DFT results

Sr3Ca3CoCu2Al3 in Cm, under an applied pressure of 2 GPa by r2SCAN+rVV10 → mean atomic volume 28.3 Å³/atom
CdZn2S2Se in Imm2 by DFT-PBEsol → mean atomic volume 21.9 Å³/atom
Hf2Sn in I4/mmm by r2SCAN+rVV10 → mean atomic volume 21.4 Å³/atom
Sn4Se3Te in Cmmm by r2SCAN+SOC → mean atomic volume 28.4 Å³/atom
WGe2 in P6222 by DFT (LDA) → mean atomic volume 14.6 Å³/atom
Fe5NiGa2 in I4/mmm, -3% (100) biaxial strain by DFT (r2SCAN) → mean atomic volume 11.5 Å³/atom
NaSnAs in P3m1 by WC → mean atomic volume 27.2 Å³/atom
BaSrCu2Si2 in P-3m1 by MACE-MPA-0 (machine-learned potential) → mean atomic volume 24.0 Å³/atom
Ba3La3AlGa2Si3 in C2 by DFT (r2SCAN) → mean atomic volume 30.5 Å³/atom
CuBC4N4 in P-43m by PET-MAD-S 1.6 (machine-learned potential) → mean atomic volume 15.6 Å³/atom
MgIr3 in Imm2 by PET-OMat-S (machine-learned potential) → mean atomic volume 14.7 Å³/atom
CoNi3Si8 in Pm-3m, ε_[110] = -0.75%, uniaxial by GFN1-xTB (tight binding) → mean atomic volume 14.5 Å³/atom
In2AlGaP3As in Cm by mBEEF → mean atomic volume 23.6 Å³/atom
GaAlB2N4 in R3m by DFT (r2SCAN) → mean atomic volume 8.4 Å³/atom
MgBiSbF8 in Cm by HSE06+D3(BJ) → mean atomic volume 14.0 Å³/atom
AgIn2NiBiSb in C2, under an applied pressure of 8 GPa by MACE-MPA-0 (machine-learned potential) → mean atomic volume 20.5 Å³/atom